DFT results

With DFT (PBEsol), we obtain for a (100)-oriented surface of monoclinic Ag₅Cu₂ [C2/m] (film 4.7 angstroms in thickness) a DOS within ~0.2 eV of EF of 0.290 states/eV per atom.

With DFT (PBEsol), we obtain for the (110) surface of PtAgCu2 [P4/mmm] (7.9 Å film) a workfunction of 4.9 eV.

Calculations on a (100)-oriented surface of tetragonal KAg₂VO₄ [I4̄2m] (film 14.5 angstroms in thickness) with HISS yield an EA of 3.3 eV.

Calculations on a (100)-oriented surface of orthorhombic Si₂CGe [Fmm2] (film 12.2 angstroms in thickness) with DFT (r2SCAN) yield an E_surf of 1.1 J/m2.

Calculations on the (001) surface of CsGaSe2 [C2/c] (11.3 Å film) with DFT (r2SCAN) yield an EA of 2.5 eV.

With DFT (PBEsol), we obtain for a neutral W vacancy defect (Va(W)) in tetragonal V₃WMo₄ [P4/mmm] (supercell size: 32 atoms, reference: pure elements) a formation energy E_f of 3.9 eV.

Calculations on a (112̄0)-oriented surface of rhombohedral BaSrIrGa [R3m] (film 6.5 angstroms in thickness) with DFT (PBEsol) yield an E_surf of 0.7 J/m2.

Calculations on Fe substituting for Co in W2IrCo [P4/mmm] (1 in 8) with BEEF-vdW (remark: doubtful: it includes the strain energy of another functional's geometry) yield an energy of substitution of 0.3 eV.

With rev-vdW-DF2, we obtain for orthorhombic InAlS₂ [Pnma] an electron effective mass of 0.28 m0.

Calculations on NaCdSbS3 [C2/c] with DFT (PBEsol) yield a ΔHf of -0.7 eV atom⁻¹.

Calculations on the (001) surface of CsBF4 [Pnma] (11.5 Å film) with DFT-LDA (remark: doubtful: it includes the strain energy of another functional's geometry) yield an E_surf of 0.2 J/m2.

Calculations on Ag substituting for Cu in Cu2CdSnSe2Te2 [Fmm2] (1 in 8) with DFT (PBEsol) yield a DOS within ~0.4 eV of EF of 0.159 states/eV per atom.

With DFT (r2SCAN), we obtain for a neutral Y vacancy in YInSe3 [R3c] (30-atom cell) a total spin moment per cell of 1 μB and a maximum local spin moment of 0.298 μB.

Calculations on a (112̄0)-oriented surface of trigonal CoPt₂Ni₂Si₄ [P3m1] (film 7.8 angstroms in thickness) with DFT (PBEsol) yield an E_surf of 1.7 J/m2.

Calculations on a (100)-oriented surface of tetragonal BaAg₂GaGe [P4/nmm] (film 6.8 angstroms in thickness) with HSEsol (remark: doubtful) yield a DOS within ~0.2 eV of EF of 0.443 states/eV per atom.

With hybrid DFT (HSE06), we obtain for Sn substituting for Al in HfRhAl [Pnma] (1 in 8) an energy of substitution of 0.7 eV.